According to PBEsol, an isolated Al adatom at an Cu-alloyed A-type step edge on Al(111) (Cu in alternate edge sites) (remark: the same calculation in r2SCAN+rVV10 missed its lab check on barriers; the added element's arrangement is assumed) has a terrace hopping barrier, upper terrace of 0.085 eV, an Ea for hopping along the step foot of 0.459 eV, a downhill hopping barrier across the step, from the upper edge of 0.000 eV, an Ehrlich–Schwoebel barrier for hopping (step-descent saddle energy minus terrace saddle energy) of 0.009 eV, an energy barrier for an adatom at the upper step edge to descend by exchange with a step-edge atom of 0.000 eV and an additional step-edge barrier for exchange descent, taken as descent saddle energy minus terrace saddle energy of 0.009 eV.
At the PBEsol level, isolated Co(ads) at step B (triangular microfacet) of Ag(111) (remark: the same calculation in r2SCAN+rVV10 missed its lab check on barriers) shows a terrace hopping barrier, upper terrace of 0.073 eV, an Ea for hopping along the step foot of 0.345 eV, a downhill hopping barrier across the step, from the upper edge of 0.552 eV, an Ehrlich–Schwoebel barrier for hopping (step-descent saddle energy minus terrace saddle energy) of 0.465 eV, an energy barrier for an adatom at the upper step edge to descend by exchange with a step-edge atom of 0.086 eV and an additional step-edge barrier for exchange descent, taken as descent saddle energy minus terrace saddle energy of -0.001 eV.
According to RPBE, a single Ta adatom at a close-packed step of fcc Co(100) (remark: the same calculation in r2SCAN+rVV10 missed its lab check on barriers; the adatom is metastable, as it's lower once it enters or rearranges the surface) has a terrace hopping barrier, upper terrace of 0.754 eV, an Ea for hopping along the step foot of 0.294 eV, a downhill hopping barrier across the step, from the upper edge of 1.432 eV, an Ehrlich–Schwoebel barrier for hopping (step-descent saddle energy minus terrace saddle energy) of 0.824 eV, an energy barrier for an adatom at the upper step edge to descend by exchange with a step-edge atom of 0.545 eV and an additional step-edge barrier for exchange descent, taken as descent saddle energy minus terrace saddle energy of -0.063 eV.
According to r2SCAN+rVV10, isolated Al(ads) at step B (triangular microfacet) of Ir(111) (remark: this method missed its lab check on barriers; the program warned about an electronic state) has a terrace hopping barrier, upper terrace of 0.293 eV, an Ea for hopping along the step foot of 0.288 eV, a downhill hopping barrier across the step, from the upper edge of 0.299 eV, an Ehrlich–Schwoebel barrier for hopping (step-descent saddle energy minus terrace saddle energy) of 0.047 eV, an energy barrier for an adatom at the upper step edge to descend by exchange with a step-edge atom of 0.674 eV and an additional step-edge barrier for exchange descent, taken as descent saddle energy minus terrace saddle energy of 0.423 eV.